DFT results

GaAl2N2P (space group P3m1) (-2.25% strain along the [11-20] axis, no transverse cell relaxation) was studied in SevenNet-l3i5 (machine-learned potential), where its strain energy per atom equals 3.708 meV atom⁻¹ and its longitudinal stress in uniaxial tension (+) or compression (−) equals -3.987 GPa.

ordered Sc0.5Al0.5N (space group P3m1) (-2.4% biaxial (0001) strain at constant perpendicular cell length) was studied in DFT-r2SCAN, where its strain energy per atom equals 19.16 meV atom⁻¹ and its mean in-plane stress σ_∥ (positive = tensile) equals -10.49 GPa.

Within r2SCAN+rVV10, LaLuV2O8 (space group I-4m2) (-0.5% biaxial strain in the (001) plane) is found to have a strain energy per atom of 0.520 meV atom⁻¹ and a mean in-plane stress σ_∥ (positive = tensile) of -1.226 GPa.

ordered PbS0.25Se0.5Te0.25 (space group P2/m) (+1.6% biaxial (001) strain at constant perpendicular cell length) was studied in GFN1-xTB (tight binding), where its strain energy per atom equals 8.665 meV atom⁻¹ and its mean in-plane stress σ_∥ (positive = tensile) equals 3.210 GPa.

Within DFT-r2SCAN, NaLaRuH6 (space group F-43m) (+2.25% shear deformation between [001] and [110]) is found to have a strain energy per atom of 0.583 meV atom⁻¹ and a shear stress of 0.769 GPa.

TeSe3O (space group P1) (+2% biaxial strain in the (010) plane) was studied in DFT-PBEsol, where its strain energy per atom equals 1.446 meV atom⁻¹ and its mean in-plane stress σ_∥ (positive = tensile) equals 0.445 GPa.

rock-salt strontium selenide (space group Fm-3m) (-1.2% (001) biaxial strain) was studied in DFT-r2SCAN, where its strain energy per atom equals 3.564 meV atom⁻¹ and its mean in-plane stress σ_∥ (positive = tensile) equals -1.490 GPa.

MgCdS2 (space group P3m1) (-3% uniaxial strain along [1-100]) was studied in DFT-r2SCAN, where its strain energy per atom equals 3.584 meV atom⁻¹ and its longitudinal stress in uniaxial tension (+) or compression (−) equals -1.486 GPa.

CaZrN2 (space group R-3m) (+1% biaxial (0001) strain at constant perpendicular cell length) was studied in DFT-r2SCAN, where its strain energy per atom equals 3.713 meV atom⁻¹ and its mean in-plane stress σ_∥ (positive = tensile) equals 4.519 GPa.

Within mBEEF, ordered Ga0.5Al0.5As0.5Sb0.5 (space group P3m1) (-3.6% (0001) biaxial strain) is found to have a strain energy per atom of 37.25 meV atom⁻¹ and a mean in-plane stress σ_∥ (positive = tensile) of -6.589 GPa.

Within OFR2, ordered Cd0.5Zn0.5Te (space group Pmc2_1) (+3% shear deformation between [100] and [001]) is found to have a strain energy per atom of 1.255 meV atom⁻¹ and a shear stress of 0.432 GPa.

Within DFT-r2SCAN, zirconium molybdate (ZrMo2O8) (space group Pmn2_1) (+1% axial strain in the [001] direction) is found to have a strain energy per atom of 0.482 meV atom⁻¹ and a longitudinal stress in uniaxial tension (+) or compression (−) of 0.851 GPa.

Zn2TeSe (space group Cm) (+2.4% biaxial strain in the (001) plane, other dimensions held) was studied in DFT-PBEsol (remark: doubtful), where its strain energy per atom equals 7.924 meV atom⁻¹.

Within PET-OMAD-S (machine-learned potential), β-Ga2O3 (space group C2/m) (+3% biaxial strain in the (010) plane) is found to have a strain energy per atom of 19.52 meV atom⁻¹ and a mean in-plane stress σ_∥ (positive = tensile) of 9.415 GPa.

Within DFT-r2SCAN, NaMg2AlS4 (space group I-42m) (+2.4% (100) biaxial strain) is found to have a strain energy per atom of 5.016 meV atom⁻¹ and a mean in-plane stress σ_∥ (positive = tensile) of 1.439 GPa.

Within rev-vdW-DF2, CdZn2SSe2 (space group Cm) (+2% axial strain in the [100] direction) is found to have a strain energy per atom of 2.999 meV atom⁻¹ and a longitudinal stress in uniaxial tension (+) or compression (−) of 1.554 GPa.

Within DFT (LDA), tin disulfide (SnS2) (space group Fd-3m) (-1.2% axial strain in the [001] direction) is found to have a strain energy per atom of 0.545 meV atom⁻¹ and a longitudinal stress in uniaxial tension (+) or compression (−) of -0.644 GPa.

Within PET-OMat-S (machine-learned potential), Ni2CuGa (space group P4/mmm) (+2.25% shear deformation between [110] and [001]) is found to have a strain energy per atom of 1.942 meV atom⁻¹ and a shear stress of 2.369 GPa.

Within DFT-r2SCAN, Ba2IrNiO6 (space group Fm-3m) (+3% biaxial strain in the (001) plane, other dimensions held) (remark: doubtful: two programs disagree under PBEsol) is found to have a strain energy per atom of 21.13 meV atom⁻¹ and a mean in-plane stress σ_∥ (positive = tensile) of 7.965 GPa.

Within DFT-HSE06, IrRhPt10 (space group C2/m) (+4.5% (001) biaxial strain) (remark: doubtful) is found to have a strain energy per atom of 27.82 meV atom⁻¹.

Within DFT-r2SCAN, MgZnO2 (space group R3m) (-1.5% biaxial strain in the (0001) plane, other dimensions held) is found to have a strain energy per atom of 5.933 meV atom⁻¹ and a mean in-plane stress σ_∥ (positive = tensile) of -5.281 GPa.

Within DFT-r2SCAN, wurtzite boron arsenide (+0.5% (10-10) biaxial strain) is found to have a strain energy per atom of 0.765 meV atom⁻¹ and a mean in-plane stress σ_∥ (positive = tensile) of 1.865 GPa.

Within DFT-PBEsol, cubic Cs2NaAlF6 (space group Fm-3m) (-1% (001) biaxial strain) is found to have a strain energy per atom of 0.469 meV atom⁻¹ and a mean in-plane stress σ_∥ (positive = tensile) of -0.482 GPa.

Pb2SnS3 (space group Immm) (+1.5% biaxial (010) strain at constant perpendicular cell length) was studied in SG4, where its strain energy per atom equals 5.347 meV atom⁻¹ and its mean in-plane stress σ_∥ (positive = tensile) equals 2.277 GPa.

K2SeI4 (space group I4/mmm) (+3.38% shear deformation between [001] and [110]) was studied in DFT-r2SCAN, where its strain energy per atom equals 0.570 meV atom⁻¹ and its shear stress equals 0.124 GPa.

Within MS-B86bl, ordered Sn0.125Si0.875 (space group P3m1) (+3.6% (0001) biaxial strain) is found to have a strain energy per atom of 33.00 meV atom⁻¹ and a mean in-plane stress σ_∥ (positive = tensile) of 6.402 GPa.

Within SevenNet-l3i5+D3(BJ) (machine-learned potential), Zn3S2Se (space group R3m) (+1.5% (0001) biaxial strain) is found to have a strain energy per atom of 3.802 meV atom⁻¹ and a mean in-plane stress σ_∥ (positive = tensile) of 1.932 GPa.

Within CHGNet 0.3.0+D3(BJ) (machine-learned potential), As2SSe2 (space group R-3m) (-1.5% biaxial strain in the (0001) plane) is found to have a strain energy per atom of 0.962 meV atom⁻¹ and a mean in-plane stress σ_∥ (positive = tensile) of -0.451 GPa.

Ge3Si (space group P3m1) (-2% biaxial strain in the (0001) plane) was studied in DFT-PBEsol, where its strain energy per atom equals 10.45 meV atom⁻¹ and its mean in-plane stress σ_∥ (positive = tensile) equals -3.998 GPa.

bismuth oxyselenide (Bi2O2Se) (space group I4/mmm) (+2% (100) biaxial strain) was studied in DFT-PBEsol, where its strain energy per atom equals 6.358 meV atom⁻¹ and its mean in-plane stress σ_∥ (positive = tensile) equals 2.734 GPa.

In5AlP4As2 (space group P3m1) (+2.4% biaxial (0001) strain at constant perpendicular cell length) was studied in PET-MAD-S 1.6 (machine-learned potential), where its strain energy per atom equals 13.76 meV atom⁻¹ and its mean in-plane stress σ_∥ (positive = tensile) equals 3.402 GPa.

Within PET-OMAD-S (machine-learned potential), LaY2NC2 (space group P-3m1) (+2% (0001) biaxial strain) is found to have a strain energy per atom of 10.71 meV atom⁻¹ and a mean in-plane stress σ_∥ (positive = tensile) of 4.885 GPa.